Computed values

[r²SCAN] Ag4PbSI4 (P63mc): net spin moment = 0.0 μ_B/atom
[r²SCAN] GaAg3 (Pmmn, No. 59): mean atomic volume = 17 Å³/atom